First-principles data

In experiments on As (R-3m), the density is 5.73 g/cm³ (gray arsenic (α)).
Task: estimate the r²SCAN+D4 result for gray arsenic.
Answer: ρ 5.64 g/cm³, energy relative to competing phases 0 meV/atom and DOS at the Fermi level 0.10 per eV per atom

Task: estimate the r²SCAN result for monoclinic Sb5Se (Cm, #8).
Answer: ρ 6.44 g/cm³, energy relative to competing phases 110 meV/atom, crystal binding energy relative to isolated atoms 2.51 eV atom⁻¹ and DOS at the Fermi level 0.34 per eV per atom

Experiment gives HfSi2 (Cmcm) a density of 8.02 g/cm³.
Task: estimate the GGA-PBEsol result for C49 HfSi2 (Cmcm).
Answer: ρ 8.19 g/cm³, energy relative to competing phases -63 meV/atom and DOS at the Fermi level 0.21 per eV per atom

Q: What does r²SCAN give for tetragonal CoPd2 (I41/amd, #141)?
A: The ρ is 10.80 g/cm³, the energy relative to competing phases is 42 meV/atom, the crystal binding energy relative to isolated atoms is 4.29 eV atom⁻¹ and the DOS at the Fermi level is 0.71 per eV per atom.